Simulation summary

Ag₂HgSnTe₂Se₂ (#5), Va_Te center, in the growth that favours it most by r2SCAN+rVV10 with HSE06 band edges (remark: further charges may be stable) -> charge-state 0 formation energy (EF at the VB maximum) 1.33 eV
Ba2In5P5 (Pnma), interstitial H, in the growth that favours it most by r2SCAN+rVV10 with HSE06 band edges (remark: further charges may be stable) -> charge-state +1 formation energy (EF at the VB maximum) 1.04 eV, charge-state -1 formation energy (EF at the VB maximum) 1.26 eV